First-principles data

crystal & symmetry & case & method & remark & result \\
\hline
iridium (100) surface, bare before adsorption, with 3.4 × 10¹⁴ O atoms/cm² adsorbed & - & reaction O(g) → O(surface), A = 1.18 nm² per surface cell & RPBE//r²SCAN+rVV10 & r2SCAN+rVV10 missed its lab check & avg. reaction energy, zero to current coverage -4.57 eV \\
amorphous Ga-Zn oxide (Ga:Zn = 1:1) & - & Ga atom (with a share of the trapped electrons; neighbours O at 1.87, 1.93 and 1.98 Å; nearest metal Ga at 2.47 Å; 1.66 Å from the defect) at an O vacancy holding one H (charge -1; as H on metal; the missing O was bonded to 2 Ga and 2 Zn; nearest metals Ga at 1.1 Å, Ga at 1.7 Å, Zn at 2.3 Å, Zn at 2.4 Å and Zn at 3.5 Å) & r2SCAN & not checked against measurements; a learned potential made the glass; metals trap two of the electrons; without the cell's charged background, about 0.2 eV higher per unit of positive charge; with the core hole its sign may differ & Ga 1s binding energy shift in the initial-state approximation, relative to the Ga mean in the pristine film 0.08 eV; initial-state Ga 1s core-level binding energy shift relative to the same atom in the defect-free structure -0.04 eV \\
non-crystalline In–Ga–Zn oxide with [In]:[Ga]:[Zn] = 5:1:6 & - & Zn atom (bonded to 3 O; to 4 O without the defect; 1.95 Å from the defect) at an O vacancy (charge 0; the missing O was bonded to 1 In and 3 Zn; nearest metals In at 1.8 Å, Zn at 1.9 Å, Zn at 2.1 Å, Zn at 2.7 Å and Zn at 3.7 Å) & r2SCAN & such values missed their lab check; a learned potential made the glass & nuclear quadrupole coupling constant C_Q of ⁶⁷Zn 24.1 MHz; quadrupolar asymmetry 0.07 \\
amorphous SiO$_2$ with a surface OH concentration of 4.1 × 10¹⁴ cm⁻² & - & etch step (*O)3SiF + HCl(g) + NH3(g) → (*O)2SiClF + *OH + NH3(g) (HCl breaking the Si-O back bond, with NH3 as the proton's relay), reacting Si: initial d(Si-F) = 1.58 Å, d(Si-O) = 1.60, 1.61, 1.63 Å, 1.63 Å bond broken, 1.45 nm² supercell & r²SCAN+rVV10 & one patch of a glass that a learned potential made; one site of one small amorphous model; the reference surface relaxed to a lower form; the surface is metastable, as it has a lower form & zero-point energy correction to the reaction energy from separated reactants to separated products 0.09 eV \\
non-crystalline In–Ga–Zn oxide with [In]:[Ga]:[Zn] = 2:3:1 & - & Zn atom (bonded to 4 O; to 5 O without the defect; 3.74 Å from the defect) at interstitial H (charge -1; as a hydroxyl; nearest metals In at 2.6 Å, Ga at 2.8 Å, In at 2.9 Å, Ga at 3.0 Å and In at 3.1 Å) & HSE06 on r²SCAN geometries & such values missed their lab check; a learned potential made the glass; metals trap two of the electrons, and in HSE06 such forms are almost never as stable as charge +1; includes a lasting rearrangement of the glass & nuclear quadrupole coupling constant C_Q of ⁶⁷Zn 35.9 MHz \\
O-vacancy–H complex near the SiO$_2$/Si$_{0.75}$Ge$_{0.25}$(001) interface (Si$_{0.75}$Ge$_{0.25}$ strained to Si) & - & 1.8 Å into the a-SiO$_2$ from interface 1 & HSE06 & one site in one model; its depth differs with its charge & net spin magnetic moment in charge state 0 1 μ_B; shortest bond length of the H atom, to Si, charge state 0 1.460 Å; IAO partial charge on H (charge state 0) -0.19 e; maximum on-site spin moment from Hirshfeld partitioning, on Si, charge state 0 0.56 μ_B \\
gaseous Ir(CH3CH(CH3)O)(CO)2 & - & - & ωB97X-D3(BJ) & - & magnitude of the dipole moment 1.84 D \\
MoC & P-6m2 & cleavage on the (0001) plane, WC-type structure, cut between atomic planes 1.41 Å apart, with Mo outermost on one side and C on the other & r²SCAN+rVV10 on r²SCAN geometries & not checked against measurements & ideal work of separation to form two surfaces relaxed with (1×1) periodicity 10.12 J/m²; unrelaxed work of separation (both surfaces combined) 12.35 J/m²; σ$_{max}$ of the rigid traction–separation curve (estimated at the r²SCAN peak position) 89.9 GPa \\
Ga-Zn-O in the amorphous phase (Ga:Zn at. ratio 1:5) & - & O atom (bonded to 1 Ga and 2 Zn; 2.67 Å from the defect) at an O vacancy (charge 0; the missing O was bonded to 2 Ga and 1 Zn; nearest metals Ga at 1.3 Å, Ga at 1.5 Å, Zn at 2.6 Å, Zn at 3.1 Å and Zn at 3.1 Å) & LAK on r²SCAN geometries & such values missed their lab check; a learned potential made the glass & NQCC C_Q for ¹⁷O 2.11 MHz \\
Si(110), with one H on each top Si atom & - & recoil ejection of H from the surface, kick 25° from the outward normal at a random open azimuth to the H atom, which has 1 H-Si bond to the surface and is outermost, 1.25 nm² cell at 0 K, one trajectory after a recoil of 3.763 eV & r²SCAN molecular dynamics & - & magnetic moment from the spin density inside the H's atomic spheres at a simulation time of 2.47 fs 0.00 μ_B; magnetic moment from the spin density inside the H's atomic spheres at a simulation time of 5.16 fs 0.00 μ_B; magnetic moment from the spin density inside the H's atomic spheres at a simulation time of 10.52 fs 0.32 μ_B; magnetic moment from the spin density inside the H's atomic spheres at a simulation time of 21.75 fs 0.37 μ_B; magnetic moment from the spin density inside the H's atomic spheres at a simulation time of 46.34 fs 0.38 μ_B \\
TaB$_2$ (tantalum boride) & P6/mmm, hexagonal & gallium interstitial & PBEsol on r²SCAN geometries & not checked against measurements; it pushes an atom of B off its site & heat of solution of Ga from bulk gallium 8.61 eV \\
gas-phase GeH$_4$ activation by Ru(CO)$_3$ through oxidative addition to yield RuH(GeH$_3$)(CO)$_3$ & - & - & PW6B95-D3(BJ)//ωB97X-D3(BJ) & the same calculation in ωB97M-V missed its lab check on activation energies & ΔH$_{TS}$ (298 K, singlet, step 2 of 2, vs. separated reactants) -114.7 kJ mol⁻¹ \\
alpha-GaN & - & gallium vacancy complexed with sulfur incorporated on the nitrogen sublattice, charge +1, spin 3/2, about C3v symmetry, nucleus: Ga with 4 N at 1.93 to 1.94 Å, 1.94 Å from the atom with the most spin, mean of 3 alike & PBEsol on HSE06 geometries & the ground state is unsure & ⁶⁹Ga quadrupole coupling constant 8.79 MHz; atomic spin population (Voronoi partitioning) 0.003 electrons \\
rhodium (100) surface, bare before adsorption, with 10.5 × 10¹⁴ F atoms/cm² adsorbed & - & removal of one surface atom as Rh(g), A = 1.15 nm² per surface cell & r²SCAN+rVV10 & not checked against measurements; an upper bound & removal energy of the most easily removed site found, with surface species providing any ligands 6.03 eV \\
WC (tungsten carbide) & P$\bar{6}$m2, hexagonal & Rh$_{\mathrm{i}}$ migration & optB86b-vdW on r²SCAN geometries & not checked against measurements & migration barrier within the (001) plane 1.05 eV; upper limit on the migration energy for diffusion in all three dimensions 3.66 eV; transition-state solution energy of Rh, highest saddle, vs. elemental bulk Rh 11.59 eV \\
aqueous cleavage of the Si-O bond of Si(OSi(OH)3)F2-OSi(OH)3 (a cluster model of SiO2) by HF2⁻ & - & 3 additional explicit H₂O, etchant at 1 mol L⁻¹, associative reaction path & ωB97M-V/SMD//B3LYP-D4 & this method missed its lab check; in ωB97M-V/SMD it lies below a neighboring minimum, so is no barrier from that side & Gibbs energy ΔG of transition state 3 (hydrogen transfer step) with respect to infinitely separated reactants at 25 °C -13.9 kJ mol⁻¹ \\